Simulation summary

amorphous InGaZnO4 of low density (5.24 g/cm³), O atom (bonded to 1 In, 1 Ga and 1 Zn; 3.33 Å from the defect) at interstitial H (charge -1; as H on metal; nearest metals Ga at 1.6 Å, Zn at 3.1 Å, Zn at 3.2 Å, Ga at 3.2 Å and Zn at 3.3 Å) by HSE06 on r²SCAN geometries (remark: such values missed their lab check; a learned potential made the glass; usually not the lowest form at this charge) → ¹⁷O quadrupole coupling constant (C_Q) 4.71 MHz